We ran DD-RSH-CAM on substitutional Ta on the W site in 3R-WS2 and found that its E(−1/0) - E_VBM is 0.09 eV and its E_CBM - E(−1/0) is 1.54 eV.
We ran r2SCAN with HSE06 band edges on substitutional Si on the As site in Na3Cd2AsO6 (C2/m) (in the growth environment that most promotes this defect) (remark: further charges may be stable) and found that its defect formation energy at mid-gap is 1.27 eV.
When substitutional Hf on the Li site in ferroelectric LiNbO3 (R3c) is calculated with DD-RSH-CAM, the photoluminescence linewidth at 300 K for recombination of a valence-band hole with the defect in charge state +2 is 0.66 eV.
We ran r²SCAN on the (010) surface of ScTaO4 (Pnc2) (ending in O over O and ScTa) and found that its perpendicular relaxation of the outermost oxygen atoms away from the slab's central plane is 0.06 Å.
We ran r²SCAN on the (010) Ba2NbWN5 surface (Cmc2_1) (terminated by half a layer of N, with N and W beneath, from the bulk band edges) and found that its EA is 3.2 eV.
We ran r²SCAN on the (20-1) surface of Cu2Al2Se3S (C2) (ending in Cu over S, from the bulk band edges) and found that its EA is 3.6 eV.
When a neutral Si monovacancy in Sr3Si2As4 (C2/c) (μ_Si at the Si-rich limit) is calculated with r2SCAN+rVV10, the net moment change is 0.0 μB.
When the (10-11) surface of La5Si3O13 (P63/m) (ending in half a plane of O over La, O, half a plane of O and LaSiO, from the bulk band edges) is calculated with HSE, the ionization energy is 2.5 eV.
When the (100) Y2Cr2Si2C surface (C2/m) (Y-terminated, with C beneath) is calculated with r²SCAN, the work function φ is 2.5 eV.
We ran r²SCAN on a self-trapped hole in YScO2Se (P21/m) and found that its polaron binding energy is 0.07 eV, its energy level above the valence band maximum is 0.63 eV and its energy cost of the lattice distortion is 0.56 eV.
We ran r²SCAN on the (101) Ba11In6O3 surface (I4/mcm) (terminated by half a layer of Ba, with Ba and Ba beneath and, on the other side, terminated by half a layer of Ba, with Ba and In beneath) and found that its mean surface energy γ is 0.54 J/m^2 and its mean direction-averaged surface stress (tensile positive) is 0.3 N/m.
When a random alloy of Ni0.25Zn0.75TiO3 (R-3) is calculated with r2SCAN+U, the V/N is 10 Å³/atom.
We ran r2SCAN with HSE06 band edges on an interstitial H atom in TiAs2O7 (C2/c) and found that its photoluminescence linewidth at 300 K for recombination of a valence-band hole with the defect in charge state 0 is 0.66 eV.
When K on Ba's site in BaBiSbO6 (P-31c) is calculated with r2SCAN with HSE06 band edges, the E(−1/0) - E_VBM is 1.07 eV and the E_CBM - E(−1/0) is 2.29 eV.
We ran r2SCAN+rVV10 with HSE06 band edges on substitutional N on the Se site in RbAuSe (Cmcm) and found that its zero-phonon line for hole capture in charge state -1 is 1.69 eV, its lattice reorganization energy λ (h⁺ capture, initial q = -1) is 0.30 eV, its average phonon energy for hole capture in charge state -1 is 17 meV, its lower bound on the Huang–Rhys factor S for hole capture in charge state -1 is 17.0, its crossing-point barrier for nonradiative multiphonon hole capture by the center in charge state -1 is 1.64 eV and its emission peak energy for radiative hole capture in charge state -1 is 1.40 eV.
When substitutional F on the O site in Ca2Ti3O8 (C2/m) (8j site at (0.1, 0.22, 0.89), most favorable growth conditions for the defect) is calculated with r2SCAN with HSE06 band edges (remark: further charges may be stable), the E_f(q = +1, EF = E_VBM) is -3.50 eV.
We ran r²SCAN on the (0001) PdAs2O6 surface (P-31m) (terminated by half a layer of Pd, with 3 O beneath, from the bulk band edges) and found that its EA is 4.1 eV.
We ran r²SCAN on the (111) CaScS2F surface (P4/nmm) (Ca-terminated, with S beneath) and found that its perpendicular relaxation of the outermost calcium atoms away from the slab's central plane is -0.25 Å.
We ran r²SCAN on epsilon-TiO and found that its E_form is -2.8 eV atom⁻¹. As measured, TiO (NaCl type, Fm-3m) has a formation enthalpy of -517 kJ/mol.
When tetragonal chalcocite (Cu2S) is calculated with r2SCAN with HSE06 band edges, the Fermi-level limit for hole doping measured upward from the top of the valence band is -0.18 eV and the EC − EF at the n-type dopability limit is 0.62 eV.
When the (110) orthorhombic AgAlO2 surface (AlO-terminated, with O beneath, from the bulk band edges) is calculated with HSE, the ionization energy is 7.5 eV.
When an interstitial H atom in SnTaO3 (C2) (in the growth environment that most promotes this defect) is calculated with r2SCAN with HSE06 band edges, the defect formation energy at mid-gap is -0.01 eV.
We ran r²SCAN on the (11-20) surface of Ti3Se4 (P63/m) (ending in half a plane of Se over Ti) and found that its average surface stress (fxx + fyy)/2 (positive in tension) is 1.0 N/m.
We ran r²SCAN on the (10-12) MgBe2N2 surface (P-3m1) (terminated by half a layer of Mg, with Be beneath) and found that its surface energy σ is 1.9 J/m^2.